{"compound": "barium titanate", "space_group": "Amm2", "system": "-0.8% (001) biaxial strain", "method": "DFT-PBEsol", "distance from Ba to its farthest first-shell neighbor [Å]": 2.935, "perpendicular strain ε⊥ along the (001) normal [%]": 0.448}
{"compound": "W4Mo3N7", "space_group": "P-6m2", "system": "+1.2% (11-20) biaxial strain", "method": "DFT-r2SCAN", "mean atomic volume [Å³/atom]": 10}
{"compound": "SrMg2Pb", "space_group": "P4/mmm", "method": "LAK", "N(E) within ~0.2 eV of EF [states/eV per atom]": 0.487, "mean Fermi velocity ⟨vF⟩ [10⁵ m/s]": 6.825}
{"compound": "Fe9PtSn2", "space_group": "Cmmm", "method": "DFT-PBEsol", "distance from Pt to its farthest first-shell neighbor [Å]": 2.629}
{"compound": "Ga3PAs2", "space_group": "Imm2", "system": "with the lattice vectors of In3PAs2", "method": "DFT-PBEsol", "remark": "without LO-TO splitting", "highest Γ-point phonon frequency [cm^-1]": 257}
{"compound": "PdNi3", "space_group": "P4/mmm", "system": "-3.6% [110] uniaxial strain", "method": "DFT-PBE", "average lateral strain [%]": 1.479}
{"compound": "tin selenide", "system": "isolated sheet", "method": "DFT-PBE", "ionization energy [eV]": 4.3}
{"compound": "CSi2O6", "space_group": "C222", "method": "DFT-PBEsol", "mean atomic volume [Å³/atom]": 12}